HSE06 on r2SCAN geometries run on amorphous oxide of In and Zn in the atomic ratio 1:1, O atom (bonded to 3 In; 3.80 Å from the defect) at an O vacancy holding one H (charge -1; as H on metal; the missing O was bonded to 2 In and 1 Zn; nearest metals In at 1.6 Å, In at 1.8 Å, Zn at 2.3 Å, In at 3.2 Å and In at 3.3 Å) (remark: such values missed their lab check; a learned potential made the glass; the structure isn't a minimum in HSE06; it may ionize in a larger cell; metals trap two of the electrons, and in HSE06 such forms are almost never as stable as charge +1) finished: C_Q (e²qQ/h) of ¹⁷O = 5.77 MHz
DFT (r2SCAN) run on amorphous In-Ga-Zn oxide (In:Ga:Zn = 10:1:1), O atom (bonded to 4 In at 2.12 to 2.34 Å), defect-free, quenched sample 4 (remark: such values missed their lab check; a learned potential made the glass) finished: C_Q (e²qQ/h) of ¹⁷O = 2.40 MHz, asymmetry ηQ of the quadrupole coupling tensor = 0.83
DFT (r2SCAN) run on amorphous In2O3, O atom (bonded to 4 In; 3.23 Å from the defect) at an O vacancy holding two H (charge 0; as two H on metals; the missing O was bonded to 4 In; nearest metals In at 2.0 Å, In at 2.2 Å, In at 2.3 Å, In at 2.6 Å and In at 3.7 Å) (remark: such values missed their lab check; a learned potential made the glass) finished: C_Q (e²qQ/h) of ¹⁷O = -2.78 MHz, asymmetry ηQ of the quadrupole coupling tensor = 0.82
LAK on r2SCAN geometries run on InGaZnO4 (amorphous, low density, 5.24 g/cm³), O atom (bonded to 1 In, 1 Ga and 1 Zn at 1.80 to 2.10 Å), no defects, quench #3 (remark: such values missed their lab check; a learned potential made the glass) finished: C_Q (e²qQ/h) of ¹⁷O = 5.12 MHz
DFT (r2SCAN) run on amorphous oxide of In and Ga in the atomic ratio 1:1, O atom (bonded to 3 In and 1 Ga; 3.93 Å from the defect) at an O vacancy holding one H (charge -1; as H on metal; the missing O was bonded to 3 In; nearest metals In at 1.7 Å, In at 1.9 Å, In at 2.4 Å, Ga at 3.4 Å and In at 3.4 Å) (remark: such values missed their lab check; a learned potential made the glass; metals trap two of the electrons, and in HSE06 such forms are almost never as stable as charge +1) finished: C_Q (e²qQ/h) of ¹⁷O = -3.62 MHz, asymmetry ηQ of the quadrupole coupling tensor = 0.69
DFT (r2SCAN) run on amorphous 1:3:6 indium-gallium-zinc oxide, O atom (bonded to 4 Zn; 3.02 Å from the defect) at interstitial H (charge -1; as a hydroxyl; nearest metals Zn at 2.5 Å, Zn at 2.6 Å, In at 2.7 Å, Ga at 3.0 Å and Zn at 3.0 Å) (remark: such values missed their lab check; a learned potential made the glass; it may ionize in a larger cell; metals trap two of the electrons, and in HSE06 such forms are almost never as stable as charge +1; includes a lasting rearrangement of the glass) finished: C_Q (e²qQ/h) of ¹⁷O = -3.13 MHz, asymmetry ηQ of the quadrupole coupling tensor = 0.36
LAK on r2SCAN geometries run on amorphous In-Ga-Zn oxide (In:Ga:Zn = 5:1:6), O atom (bonded to 1 In and 2 Zn; 3.72 Å from the defect) at an O vacancy (charge +2; the missing O was bonded to 2 In and 1 Ga; nearest metals In at 2.2 Å, Ga at 2.5 Å, Zn at 3.2 Å, Zn at 3.3 Å and In at 3.3 Å) (remark: such values missed their lab check; a learned potential made the glass; includes a lasting rearrangement of the glass) finished: C_Q (e²qQ/h) of ¹⁷O = 4.18 MHz
LAK on r2SCAN geometries run on amorphous 2:1:1 indium-gallium-zinc oxide, O atom (bonded to 2 In and 1 Ga at 1.87 to 2.20 Å), no defects, quench #2 (remark: such values missed their lab check; a learned potential made the glass) finished: C_Q (e²qQ/h) of ¹⁷O = 4.12 MHz
LAK on r2SCAN geometries run on amorphous 2:1:3 indium-gallium-zinc oxide, O atom (bonded to 2 In and 2 Zn; 3.81 Å from the defect) at interstitial H (charge +1; as a hydroxyl; nearest metals Zn at 2.3 Å, Zn at 2.3 Å, Zn at 2.7 Å, Zn at 2.7 Å and Ga at 2.8 Å) (remark: such values missed their lab check; a learned potential made the glass) finished: C_Q (e²qQ/h) of ¹⁷O = -1.31 MHz
DFT (r2SCAN) run on amorphous 1:1:2 indium-gallium-zinc oxide, O atom (bonded to 1 In, 1 Ga and 1 Zn at 1.82 to 2.17 Å), no defects, quench #1 (remark: such values missed their lab check; a learned potential made the glass) finished: C_Q (e²qQ/h) of ¹⁷O = 5.43 MHz, asymmetry ηQ of the quadrupole coupling tensor = 0.20
HSE06 on r2SCAN geometries run on amorphous 1:1:4 indium-gallium-zinc oxide, O atom (bonded to 2 In and 1 Ga; 3.30 Å from the defect) at an O vacancy (charge 0; the missing O was bonded to 1 In, 1 Ga and 1 Zn; nearest metals In at 1.9 Å, Zn at 2.0 Å, Ga at 2.0 Å, Zn at 3.2 Å and Zn at 3.3 Å) (remark: such values missed their lab check; a learned potential made the glass; it may ionize in a larger cell) finished: C_Q (e²qQ/h) of ¹⁷O = 4.26 MHz
LAK on r2SCAN geometries run on amorphous oxide of In and Zn in the atomic ratio 1:2, O atom (bonded to 2 In and 2 Zn; 3.36 Å from the defect) at an O vacancy holding two H (charge +2; as one H on metal and a hydroxyl; the missing O was bonded to 2 In and 2 Zn; nearest metals Zn at 2.0 Å, In at 2.1 Å, In at 2.6 Å, Zn at 3.0 Å and Zn at 3.0 Å) (remark: such values missed their lab check; a learned potential made the glass) finished: C_Q (e²qQ/h) of ¹⁷O = 2.40 MHz
LAK on r2SCAN geometries run on Ga2O3 in the amorphous state, O atom (bonded to 3 Ga; 3.93 Å from the defect) at interstitial H (charge -1; as H on metal; nearest metals Ga at 1.7 Å, Ga at 1.8 Å, Ga at 2.6 Å, Ga at 3.2 Å and Ga at 3.4 Å) (remark: such values missed their lab check; a learned potential made the glass; usually not the lowest form at this charge) finished: C_Q (e²qQ/h) of ¹⁷O = 5.47 MHz
LAK on r2SCAN geometries run on amorphous 1:2:1 indium-gallium-zinc oxide, O atom (bonded to 2 In and 2 Ga; 3.27 Å from the defect) at an O vacancy (charge 0; the missing O was bonded to 1 In, 2 Ga and 1 Zn; nearest metals In at 1.4 Å, Ga at 1.8 Å, Zn at 2.5 Å, Ga at 2.5 Å and Ga at 3.5 Å) (remark: such values missed their lab check; a learned potential made the glass) finished: C_Q (e²qQ/h) of ¹⁷O = -2.38 MHz
HSE06 on r2SCAN geometries run on amorphous In-Ga-Zn oxide (In:Ga:Zn = 3:1:1), O atom (bonded to 3 In and 1 Zn; 3.73 Å from the defect) at an O vacancy (charge +2; the missing O was bonded to 1 In and 3 Zn; nearest metals Zn at 2.2 Å, Zn at 2.6 Å, In at 2.7 Å, Zn at 2.7 Å and Zn at 3.3 Å) (remark: such values missed their lab check; a learned potential made the glass) finished: C_Q (e²qQ/h) of ¹⁷O = 2.90 MHz
DFT (r2SCAN) run on amorphous 4:2:3 indium-gallium-zinc oxide, O atom (bonded to 2 In and 1 Ga; 1.66 Å from the defect) at interstitial H (charge +1; as a hydroxyl; nearest metals Ga at 2.4 Å, In at 2.7 Å, Ga at 2.8 Å, In at 2.8 Å and In at 2.8 Å) (remark: such values missed their lab check; a learned potential made the glass; the sign means little, as η is near 1) finished: C_Q (e²qQ/h) of ¹⁷O = 2.35 MHz, asymmetry ηQ of the quadrupole coupling tensor = 0.92